Compound  System  Theory  Remark  Result
elementary step Al(C2H5)F* → Al(C2H5)* + F* at the Al/Rh-terminated (110) surface of RhAl  -  harmonic transition-state theory on optB88-vdW//rev-vdW-DF2  the same calculation in rev-vdW-DF2 missed its lab check on barriers  log10 k_fwd (s⁻¹) at 200 °C 5.1; log10 k_fwd (s⁻¹) at 300 °C 6.5; log10 k_fwd (s⁻¹) at 400 °C 7.5; log10 of the reverse reaction rate per site in s⁻¹ at unit coverages and 300 °C 11.9
Re on Ti's site in amorphous TiN  mean over sites  PBEsol on r2SCAN geometries  not checked against measurements; a learned potential made the glass  E_sub with μ_Re and μ_Ti set to the bulk elements 3.29 eV
molecular O2 at an interstitial site in a-In-Zn-O (In:Zn atomic ratio 5:1)  at a site beside a void where it rests at charge 0 as a triplet O2 molecule, with O bonded to In at 2.37 Å, In at 2.44 Å, and O bonded to no metal  r2SCAN meta-GGA  a learned potential made the glass; not checked against measurements, and a related check on crystals missed; one site in one model; in a larger cell the conduction band may take its electrons; includes a lasting rearrangement of the glass  effective correlation energy U 0.26 eV
dimerized Si(100)-(2×1), θ(H) = 1 ML, one H on every dimer atom  reaction Si-H* + Hf(MeCp)2Me(OMe) → Si-Hf(MeCp)2(OMe)* + CH4 (ligand exchange on a hydrogen-ended surface), surface cell area 1.18 nm²  r2SCAN+rVV10  not checked against measurements; includes a rearrangement after desorption  desorption energy E_des (gaseous product) -0.46 eV
a free-standing (001) film of 4 cation layers cut from tetragonal (P42/nmc) ZrO2  indexed on a 3.6 × 3.6 × 5.2 Å cell, bare  one-shot HSE06 on r2SCAN+rVV10 orbitals and geometries  this method missed its lab check; the k-mesh can miss a band edge  mean bulk-based ionization potential (IP) of the top and bottom surfaces 8.71 eV
amorphous Al2O3 with 7.2 OH per nm²  reaction O-H* + Ru(EtCp)2 → O-Ru(EtCp)* + EtCpH (Ru(EtCp)2 = bis(ethylcyclopentadienyl)ruthenium) at a full inhibitor layer of acetic acid (bound by AcOH + OH* → C2H3O2* + H2O; 5.4 per nm²), 1.11 nm² cell, gas at 10 Pa  transition-state theory on ωB97M-V//r2SCAN+rVV10  not checked against measurements; crowded by its periodic images; from a constrained structure, not a true saddle; one patch of a glass that a learned potential made; the final products' energy is unknown; the reference layer relaxed to a lower form; the slab has a lower form; with estimated vibrations  log10 of net reaction events per site per second at 150 °C, disregarding competing reactions -70.9; log10 of net reaction events per site per second at 250 °C, disregarding competing reactions -57.8; log10 of net reaction events per site per second at 350 °C, disregarding competing reactions -48.9
amorphous form of InGaZnO4  Ga atom (bonded to 4 O; 3.44 Å from the defect) at interstitial H (charge -1; as a hydroxyl; nearest metals Zn at 2.5 Å, Zn at 2.6 Å, In at 2.6 Å, In at 2.8 Å and Ga at 2.9 Å)  LAK on r2SCAN geometries  such values missed their lab check; a learned potential made the glass; metals trap two of the electrons, and in HSE06 such forms are almost never as stable as charge +1; includes a lasting rearrangement of the glass  C_Q(⁷¹Ga) -13.8 MHz
amorphous Si30B8O72 (borosilicate glass, 4 B : 15 Si)  one H2 molecule, most stable site in a single supercell, center 2.86 Å from the nearest unperturbed host atom, shortest guest–host distance d(H–O) = 2.61 Å  r2SCAN on r2SCAN+rVV10 geometries  not checked against measurements; the glass is a bond-switching model  gas insertion energy E_ins (w.r.t. the free gas, negative for binding) -0.03 eV
initially clean Ge(100)-p(2×2) with buckled dimers after adsorption of 3.1 H atoms per nm²  reaction 1/2 H2(g) → H(surface), surface unit cell of 1.28 nm²  HSE06//r2SCAN+rVV10  r2SCAN+rVV10 missed its lab check on metals  coverage-averaged reaction energy, 0 → this coverage -0.61 eV; ΔE_r averaged over the coverage interval starting at 1.6 nm⁻² and ending at this coverage -0.61 eV
bond scission in adsorbed SiI2OC(CH3)(CHC(CH3)(O)) yielding the adsorbates SiIOC(CH3)(CHC(CH3)(O)) and I on the Si-terminated (011) facet of IrSi (cell edges b < a < c)  -  r2SCAN+rVV10//rev-vdW-DF2  not checked against measurements  reaction energy E_rxn, non-interacting separate adsorbates -0.86 eV
Mg + I dissociation channel of the isolated MgI molecule  -  PBE0-D3(BJ)//ωB97X-D3(BJ)  not checked against measurements  BDE at 0 K 2.06 eV
monoclinic HfO2  La–vacancy complex (La_Hf–V_O), net charge 0, electron spin 1/2, host O site with 3 bonds to Hf averaging 2.08 Å, symmetry close to C1  HSE06 hybrid DFT  -  spin population summed over all Hf atoms 0.49 electrons; spin population summed over all La atoms 0.20 electrons; spin population summed over all O atoms 0.31 electrons
Cl atom transfer from adsorbed SiCl3F to the Si-terminated (112) surface of tetragonal WSi2, leaving SiCl2F*  -  RPBE//rev-vdW-DF2  not checked against measurements  reaction energy E_rxn, non-interacting separate adsorbates -1.37 eV
clean Si(001)-2×1 with one Sb atom just underneath the site  reaction BH3(g) → BH2* + H* (dissociative adsorption) at the two atoms of one dimer (bare Si and bare Si), surface cell area 2.36 nm²  HSE06-D3(BJ)//r2SCAN+rVV10  not checked against measurements; its electronic state is in doubt  adsorption energy prior to reaction, negative for binding -2.02 eV; ΔE_rxn from the separated reactants to the product -1.93 eV
amorphous GeS2  reaction Ge-S + HF → Ge-F + H-S of one molecule with one Ge-S bond, at one 2.25 Å bond picked for a low transition state, with the attacked Ge bonded to 4 S, and the leaving S to 2 Ge at an angle of 104° to the bond  r2SCAN+rVV10  a learned potential made the glass; other bonds change too; the highest of 2 saddles; rough, as the saddle's unstable mode wasn't resolved; includes a lasting rearrangement of the glass; a higher saddle may lie on the way  ZPE(TS) − ZPE(free gas) − ZPE(empty glass) 0.04 eV
reaction Al(CH3CH(CH2)CH3)Cl2* → Al(CH3CH(CH2)CH3)Cl* + Cl* on Al3Sc(111)  -  non-spin-polarized r2SCAN+rVV10//rev-vdW-DF2  the same calculation in rev-vdW-DF2 missed its lab check; these minima needn't be the lowest  E_TS − E_min, with min the local minimum just before the transition state 0.118 eV; reverse E_a from the product-side minimum next to the TS 0.373 eV
I atom loss from gaseous SeI2 to form SeI  -  PBE0-D3(BJ)//ωB97X-D3(BJ)  not checked against measurements  BDE at 0 K 1.57 eV
Hf(HI)(NH)I3 on the mixed hafnium/nitrogen-terminated HfN (100) surface  -  rev-vdW-DF2  the program warned about an electronic state; some starts fell apart, so it may be short-lived  minimum adsorbate–surface Hf–N distance 2.19 Å; minimum Hf(ads)-Hf(surf) bond distance 3.09 Å; minimum adsorbate–surface I–Hf distance 2.97 Å; minimum adsorbate–surface N–Hf distance 2.11 Å; maximum Hf-I bond length within the adsorbate 3.20 Å; I–H bond length in the adsorbate 1.64 Å
α-GeTe  Cl at an interstitial site (Cl_i), under the most favourable growth conditions for the dopant, Δμ_Cl = -1.42 eV relative to the elemental phase  r2SCAN+rVV10 with HSE06 band edges  a lower state may be missing; the guest may have taken a host atom's site; not checked against measurements  E_form at the VBM (q = -1) 2.13 eV; defect formation enthalpy with the Fermi energy at midgap 1.77 eV
aqueous half-reaction [MoOCl2(H2O)3] + H⁺ + e⁻ ⇌ [MoCl2(OH)(H2O)3]  -  ωB97M-V/SMD//B3LYP-D4 with no outer waters  this method missed its lab check; the method's mean absolute error on like measurements is 0.49 V  E°_red (vs. SHE) 0.03 V
H3PO4-mediated Si–N bond cleavage in the SiF3-NHSiH3 cluster model of SiN_x in water  explicit solvation by 3 further H2O, 1 mol dm⁻³ etchant, by an associative mechanism  DLPNO-CCSD(T)/CBS//B3LYP-D4 plus ωB97M-V/SMD solvation  this method missed its lab check  G_rel of the reactant complex (RC) at 25 °C, with the infinitely separated reactants set to zero 32.8 kJ mol⁻¹; Gibbs energy of activation Δ‡G for TS1 measured from the isolated reactants (formation of the Si-O bond, 25 °C) 39.4 kJ mol⁻¹; G(first intermediate, adduct) − G(separated reactants) at 25 °C 27.8 kJ mol⁻¹; ΔG‡(TS2, H transfer) measured from the separated reactants at 25 °C 36.1 kJ mol⁻¹; relative free energy at 25 °C of the adduct formed as the second intermediate, with the sum of the isolated reactants set to zero -4.2 kJ mol⁻¹; TS3 free energy referenced to the free reactants (Si-O bond making, 25 °C) 16.8 kJ mol⁻¹
otherwise H-covered 4H-SiC(11-20)  reaction CH3* → CH2* + H* (decomposition of an adsorbed fragment; the group's H moves to a surface C atom that is bonded to its site) at two bonded surface atoms (Si-CH3 and bare C), 1.07 nm² cell  r2SCAN+rVV10  -  QTAIM (Bader) charge of the reacting H atom at the transition state 0.14 e
bare Co(0001)  reaction C6H17N2Si* + H2 → SiMe2(NMe2)2 + H* at a full inhibitor layer of bis(dimethylamino)dimethylsilane (bound by SiMe2(NMe2)2 → SiC6H17N2* + ½ H2; 0.7 per nm²), 1.47 nm² cell  rev-vdW-DF2//r2SCAN+rVV10  r2SCAN+rVV10 missed its lab check on layers' densities and losses; a higher saddle may lie on the way; includes a rearrangement of the surface  activation barrier relative to the adsorbed state 0.46 eV
amorphous SiO2 with 4.1 OH per nm²  band of the O-H stretch of OH bonded to Si (2 modes per cell) at the reacting site before the step O-H* + SiPh(OMe)3 → O-SiPh(OMe)2* + MeOH, 1.5 nm² cell  DFT (PBEsol)  not checked against measurements; one small patch, and a learned potential made the glass; rough, from few k-points  in-plane infrared intensity I_x + I_y per cell 160 km/mol